With HSE06, we obtain for tetragonal Cs₃PbCl₇ [P4/mbm, #127] a calculated minimum direct band gap of 2.04 eV.
With HSE06, we obtain for cubic Fr₂O [Fd3̄m, #227] a calculated minimum direct band gap of 1.78 eV and a calculated band gap in the presence of spin-orbit coupling of 1.62 eV.
Calculations on triclinic RbCa₂Mo₂O₈(OH)·H₂O [P1, #1] with HSE06 yield a calculated minimum direct band gap of 5.18 eV, a calculated band gap in the presence of spin-orbit coupling of 5.17 eV, a mass density of 3.25 g cm⁻³ and a decomposition energy (negative if stable) of 31 meV/atom.
Calculations on orthorhombic MnSnO₄ [Pbcn, #60] with r²SCAN+rVV10 yield a calculated minimum direct band gap of 1.54 eV.
In the lab, HgSe (F-43m) shows a band gap of 0.0 eV (zero-gap material). In the lab, HgSe (tiemannite, F-43m) shows a density of 8.266 g/cm³. With HSE06+D3, we obtain for cinnabar-type HgSe a calculated minimum direct band gap of 1.35 eV, a calculated band gap in the presence of spin-orbit coupling of 1.23 eV, a mass density of 9.29 g cm⁻³ and a decomposition energy (negative if stable) of -163 meV/atom.
Calculations on orthorhombic PtGe₂O₆ [Pbcn, #60] with HSE06 yield a calculated minimum direct band gap of 3.28 eV and a calculated band gap in the presence of spin-orbit coupling of 3.29 eV.
Calculations on ZnInAl2AsSe4 [P1] with HSE06 yield a calculated minimum direct band gap of 2.66 eV and a calculated band gap in the presence of spin-orbit coupling of 2.55 eV.
With r2SCAN, we obtain for trigonal Ca₂BeZn₃P₄ [P3̄m1, #164] a calculated minimum direct band gap of 0.99 eV.
As measured, Ge0.5Si0.5 (alloy, amorphous) has an optical gap of 1.45 eV (film, hydrogenated a-Si,Ge:H, about 50 at.% Ge, glow discharge, Tauc plot). With HSE06, we obtain for zinc-blende Ge₀.₅Si₀.₅ [F4̄3m, #216] a calculated minimum direct band gap of 2.54 eV and a calculated band gap in the presence of spin-orbit coupling of 1.03 eV.
With HSE06, we obtain for orthorhombic NaLi₂Al₃Sb₂Te₂Br₂ [Pmc2₁, #26] a calculated minimum direct band gap of 2.05 eV.
With HSE06, we obtain for ZnSnN2 [P-4m2] a calculated minimum direct band gap of 1.09 eV and a calculated band gap in the presence of spin-orbit coupling of 1.09 eV.
Calculations on Ba5Nb3O13 [P63/m] with HSE06 yield a calculated minimum direct band gap of 3.49 eV.